{"formula": "orthorhombic MgB4", "sg": "Pnma", "xc": "PBEsol", "computed widest gap near the Fermi level [eV]": 0.336, "computed gap between filled and empty levels [eV]": 0.336}
{"formula": "rhombohedral MgCN2", "sg": "R-3m", "case": "arsenic at the nitrogen position, site fraction 1/32", "xc": "HSE06", "computed widest gap near the Fermi level [eV]": 4.066, "computed gap between filled and empty levels [eV]": 4.066}
{"formula": "Mg2SiO4", "sg": "Fd-3m", "xc": "DD-RSH-CAM", "computed widest gap near the Fermi level [eV]": 9.387, "computed gap between filled and empty levels [eV]": 9.387, "experiment": "Mg2SiO4 (forsterite, Pnma): band gap 8.4 eV (single crystal)"}
{"formula": "cubic InGa6AlN8", "sg": "F-43m", "xc": "DD-r2SCANH", "computed widest gap near the Fermi level [eV]": 2.977, "computed gap between filled and empty levels [eV]": 2.977}
{"formula": "monoclinic La2YLuO6", "sg": "P21/c", "xc": "HSE06", "computed widest gap near the Fermi level [eV]": 6.369, "computed gap between filled and empty levels [eV]": 6.369}
{"formula": "triclinic Rb2B2Se7", "sg": "P-1", "case": "aluminum at the boron position, site fraction 1/8", "xc": "PBEsol", "computed widest gap near the Fermi level [eV]": 1.760, "computed gap between filled and empty levels [eV]": 1.760}
{"formula": "Pb7S2Se3Te2", "sg": "P-1", "case": "Bi substituting for Se (site 1 of 2), 1 in 6", "xc": "r²SCAN", "computed widest gap near the Fermi level [eV]": 0.598, "computed gap between filled and empty levels [eV]": 0.000}
{"formula": "orthorhombic PbTi2SnO6", "sg": "Amm2", "xc": "GW (G0W0@r2SCAN)", "computed widest gap near the Fermi level [eV]": 3.036, "computed gap between filled and empty levels [eV]": 3.036}